- a-InGaZnO (In:Ga:Zn = 3:1:1), O atom (bonded to 3 In and 1 Zn; 3.23 Å from the defect) at an O vacancy (charge +2; the missing O was bonded to 3 In; nearest metals In at 2.1 Å, In at 2.2 Å, In at 2.3 Å, In at 3.2 Å and In at 3.3 Å): HSE06 on r2SCAN geometries (remark: such values missed their lab check; a learned potential made the glass) C_Q (e²qQ/h) of ¹⁷O -1.70 MHz
- the reaction SiHI2* → SiHI* + I* on Si-terminated NiSi2(111): r2SCAN+rVV10//rev-vdW-DF2 (remark: not checked against measurements) reaction energy for separately adsorbed reactants and products -0.13 eV
- gas-phase dissociation Zr(OtBu)2⁻ → Zr(OtBu)⁻ + OtBu: ωB97M-V//ωB97X-D3(BJ) (remark: not checked against measurements) dissociation energy (T = 0 K) 5.34 eV
- reactant complex of the gas-phase oxidative addition Ir(acac)(CO) + SiH2Cl2 → Ir(SiH2Cl)(acac)Cl(CO), singlet; acac: acetylacetonate: ωB97M-V//ωB97X-D3(BJ) (remark: not checked against measurements) enthalpy change from the free reactants at 298 K -106.2 kJ mol⁻¹
- β-Si3N4 (P63/m), S on N's site, charge -2, spin 1/2, on the N site with 3 Si at a mean 1.74 Å, about C1 symmetry, nucleus: Si with 3 N at 1.80 to 1.87 Å, 1 S at 2.22 Å and 1 Si at 2.44 Å, 2.87 Å from the atom with the most spin: DD-PBE0 on HSE06 geometries (remark: this charge is never the stable one; the isotropic part lacks core polarization) A_iso(²⁹Si) -72.3 MHz, silicon-29 dipolar hyperfine coupling constant (A∥ − A_iso)/2 -10.0 MHz
- gaseous GeCl2(NHMe2): PBE0-D3(BJ) permanent electric dipole moment 6.01 D, E(HOMO) -7.01 eV, calculated HOMO/LUMO gap, ΔEH-L 6.24 eV, zero point energy 258.0 kJ mol⁻¹, absolute entropy at 298 K (standard state) 401 J/(mol K), harmonic IR peak position of the most intense band 334 cm⁻¹
- quartz (silicon dioxide) (P3221, no. 154), sulfur replacing oxygen complexed with phosphorus replacing silicon, charge -1, C1 symmetry, local vibrational mode: the 2nd highest of 2 found about its light atoms, mostly of atoms other than the defect's P, in a phonon gap: HSE06 at r2SCAN's lattice (remark: its lab check passed, but had no case like this; further local modes may be missing) ν_harm 935 cm⁻¹
- gaseous WF3Cl3, name: trichlorotrifluorotungsten: ωB97X-D3(BJ) zero-point energy 0.312 eV, lowest vibrational frequency in the harmonic approximation 94 cm⁻¹, harmonic wavenumber of the highest-frequency mode 719 cm⁻¹